Simulation summary

| Crystal | Symmetry | System | Method | Remark | Result |
|---|---|---|---|---|---|
| IGZO (InGaZnO4) | P2/m | Pt(Ga) center, Ga and Zn ordered in rows, charge +2, spin 1/2, about C1 symmetry, nucleus: Ga with 5 O at 1.85 to 2.17 Å, 3.42 Å from the atom with the most spin | DFT-HSE06 | the isotropic part lacks core polarization | principal ⁶⁹Ga hyperfine value (smallest in size) 11.7 MHz; principal ⁶⁹Ga hyperfine value (middle in size) 12.0 MHz; principal ⁶⁹Ga hyperfine value (largest in size) 29.4 MHz |
| amorphous Si3N4 with 4.3 NH2 and 4.3 NH per nm² | - | reaction N-H* + Ru(cymene)(chd) → N-Ru(cymene)(chd·H)* (Ru(cymene)(chd) = (1,3-cyclohexadiene)(p-cymene)ruthenium) at a full inhibitor layer of acetylacetone (enol) (bound by Hacac + NH2* → C5H7O2* + NH3; 3.4 per nm²), less one molecule per cell,, 1.16 nm² cell | HSE06-D3(BJ)//r²SCAN+rVV10 | not checked against measurements; a higher saddle may lie on the way; a spectator ligand has slipped on or left its metal; crowded by its periodic images; from a constrained structure, not a true saddle; its edge-sharing tetrahedra may be unusually reactive; one patch of a glass that a learned potential made; the slab has a lower form | activation barrier (from the adsorbed state) 4.93 eV |
| In-Ga-Zn oxide (amorphous, 5:1:6 metal atomic ratio) | - | O atom (bonded to 3 In and 1 Zn; 3.31 Å from the defect) at interstitial H (charge +1; as a hydroxyl; nearest metals Zn at 2.3 Å, In at 2.4 Å, In at 2.5 Å, Zn at 2.6 Å and In at 3.0 Å) | DFT-r2SCAN | such values missed their lab check; a learned potential made the glass | quadrupole coupling C_Q of ¹⁷O -3.59 MHz; field-gradient asymmetry η 0.71 |
| Mg-doped antipolar orthorhombic Pbca HfO2 with 3.12% Mg on the cation sites and 1.56% charge-compensating O vacancies on the O sites | - | polar-phase (111) in-plane lattice, ε∥ = 0%, this phase in its lowest-energy epitaxial orientation, single quasirandom Hf31MgO63 supercell | DFT-r2SCAN | not checked against measurements | shortest edge of the pseudocubic cell 5.016 Å; middle edge of the pseudocubic cell 5.071 Å; longest edge of the pseudocubic cell 5.237 Å |
| the gas-phase ligand exchange InF3 + SiH3N(CH3)2 → In(N(CH3)2)F2 + SiH3F | - | - | ωB97M-V on a saddle from the learned potential OrbMol-v2 | not checked against measurements; DFT didn't confirm this saddle | transition-state electronic energy relative to the separated reactants (singlet path) -99.0 kJ/mol |
| the gas-phase dissociation InCl2(StBu)⁺ → InCl2⁺ + StBu | - | - | ωB97M-V//ωB97X-D3(BJ) | not checked against measurements | dissociation energy at 0 K 2.10 eV |
| 4H-SiC (space group P6₃mc) in which Ga replaces 2.08% of the C atoms (1.0×10²¹ cm⁻³) | - | ordered array of neutral impurities on hexagonal (h) sites, 4 nearest-neighbor Si, pure host's r2SCAN lattice, local symmetry 3m, spin-orbit coupling neglected | DFT-r2SCAN | not checked against measurements; another form is close in energy, and other methods may prefer it; the valence band edge is ill-defined | calculated mean energy of the majority-spin Ga p level in the gap (above the valence band edge) 0.66 eV; calculated bottom of the majority-spin Ga p level in the gap (above the valence band edge) 0.57 eV; calculated top of the majority-spin Ga p level in the gap (above the valence band edge) 0.77 eV; filling of the majority-spin Ga p level in the gap 100 %; share on Ga of the majority-spin Ga p level in the gap 29 % |
| α-cristobalite SiO2(101) surface with 4.9 single silanol groups/nm² | - | reaction O-H* + Si2H6 → O-SiH2(SiH3)* + H2 (first ligand exchange), periodic cell with a 1.63 nm² cross section | r²SCAN+rVV10 | - | Hirshfeld charge of the reacting Si atom (at the transition state) 0.25 e; highest occupied level of the slab (after the step, with any gaseous product gone, relative to vacuum) -7.32 eV; lowest unoccupied level of the slab (after the step, with any gaseous product gone, relative to vacuum) -1.53 eV; change in the cell's outward dipole (after the step, with any gaseous product gone, from the surface before the step) 0.11 e Å |
| a-Si3N4 (4.3 NH2/nm², 4.3 NH/nm²) vs. a-SiO2 (4.1 OH/nm²) | - | initial uptake of HfCl4 after the inhibitor bis(dimethylamino)dimethylsilane (100 Pa; a layer with a one-molecule gap in each cell wherever it stays), precursor pressure at the surface 10 Pa | transition-state theory on ωB97M-V//r²SCAN+rVV10 (no better than guessing on published processes) | r2SCAN+rVV10 missed its lab check on sticking probabilities; first steps on ideal surfaces, not a film's selectivity; one patch of a glass that a learned potential made; the slab has a lower form; this approach missed its lab check on selectivity; uptake on Si3N4 may be too high; uptake on SiO2 may be too high | log10 of the uptake rate on Si3N4 over that on SiO2 (150 °C) 0.0; log10 of the uptake rate on Si3N4 over that on SiO2 (250 °C) 0.0; log10 of the uptake rate on Si3N4 over that on SiO2 (350 °C) 0.1 |
| bcc Mo(110) / 28.3 O atoms per nm² / bcc W(110) junction | - | from bottom to top, strain no more than 0.3%, close-packed rows aligned | RPBE | the same calculation in r2SCAN missed its lab check; an idealized interface; the parted faces rebuild | work of separation (at the weakest cut) 0.25 J/m² |
| the reaction SiCl2F* → SiClF* + Cl* on Si-terminated Mo3Si(110) | - | - | rev-vdW-DF2 | not checked against measurements | reaction energy (each species adsorbed separately) 0.17 eV |
| Si substituting for Sc at the coincidence interface of Al3Sc(111) with O-terminated α-quartz SiO2(0001) | - | one solute atom per 0.87 nm², matched at 3:4 surface cells, rotated by 30°, SiO2 strained by 1.7% and 1.7% | DFT-PBEsol | not checked against measurements; an idealized interface, with no sites tried inside the SiO2; the partner has distorted; a lower structure may exist; the solute relaxes over 1 Å off that site | segregation energy from a substitutional site in bulk Al3Sc (negative if bound) (most stable site) -1.50 eV |